| Crystal | Symmetry | Theory | Hyperbolic window width [eV] | Average interband dielectric loss factor ε″ over the 800–2500 nm band |
|---|---|---|---|---|
| LaAuZn4 | Cmcm | DFT-r2SCAN | 0.00 | 57 |